Computed values

When the (11-20) surface of Al4PAsSb2 (P3m1) (8.3 Å film) is calculated with LDA, the calculated band-gap energy is 1.2 eV.